{"formula": "I4MgPb", "sg": "P-3m1", "case": "neutral Mg-site vacancy (V_Mg), vs. pure elements, 24 atoms/cell", "xc": "PBE+D3(BJ)", "energy of formation [eV]": 4.64}
{"formula": "Al2Mg", "sg": "Cmcm", "case": "neutral Mg-site vacancy (V_Mg), 36-atom supercell, Al-rich conditions", "xc": "PBE", "energy of formation [eV]": 0.70}